We ran HISS on a vacant oxygen site near the boundary between the Al2O3 overlayer and indium-terminated InP(001) (3.5 Å into the amorphous Al2O3 from interface 1, the upper cation-terminated (001) face of InP against Al2O3, at a site bonded to 3 Al) (remark: one site in one model; a metastable level in HSE06; the same calculation in HSE06 missed its lab check) and found that its transition level above valence band of InP (+1/0) is 1.08 eV.